Calculated properties

With LAK on r²SCAN geometries, we obtain for a Zn atom (bonded to 4 O; 3.89 Å from the defect) at an O vacancy holding two H (charge 0; as two H on metals; the missing O was bonded to 2 Ga and 1 Zn; nearest metals Ga at 1.8 Å, Zn at 2.0 Å, Ga at 2.8 Å, Zn at 3.2 Å and Zn at 3.3 Å) in amorphous GaZnO_x (Ga/Zn = 1/5) (remark: such values missed their lab check; a learned potential made the glass; includes a lasting rearrangement of the glass) a ⁶⁷Zn quadrupolar coupling constant C_Q of 24.0 MHz.